Computed values

formula	symmetry	method	result
trigonal HgSb2	P-3m1	r2SCAN, intrinsic part, bands filled at 300 K	r2SCAN SHC 737 ħ/e S/cm; SHC for spin along the spin-current direction (r2SCAN) 225 ħ/e S/cm
Ti2GeC MAX phase	P63/mmc	r2SCAN, intrinsic part, bands filled at 300 K	r2SCAN SHC -102 ħ/e S/cm
cubic BiPdSe	P213	r2SCAN, intrinsic part, bands filled at 300 K	r2SCAN SHC 478 ħ/e S/cm; SHC for spin along the spin-current direction (r2SCAN) 55 ħ/e S/cm
hexagonal ordered Hf0.2Zr0.8N	P63/mmc	r2SCAN, intrinsic part, bands filled at 300 K	r2SCAN SHC -205 ħ/e S/cm; SHC for spin along the spin-current direction (r2SCAN) 162 ħ/e S/cm
monoclinic Hf3ZrO	C2/m	r2SCAN, intrinsic part, bands filled at 300 K	r2SCAN SHC -116 ħ/e S/cm; SHC for spin along the spin-current direction (r2SCAN) 142 ħ/e S/cm
Ta2AlC MAX phase	P63/mmc	r2SCAN, intrinsic part, bands filled at 300 K	r2SCAN SHC -429 ħ/e S/cm; SHC for spin along the spin-current direction (r2SCAN) 91 ħ/e S/cm
tetragonal WRu2	I41/amd	r2SCAN, intrinsic part, bands filled at 300 K	r2SCAN SHC 48 ħ/e S/cm
hexagonal ordered Hf0.5Zr0.5N	P63/mmc	r2SCAN, intrinsic part, bands filled at 300 K	r2SCAN SHC -11 ħ/e S/cm; SHC for spin along the spin-current direction (r2SCAN) 22 ħ/e S/cm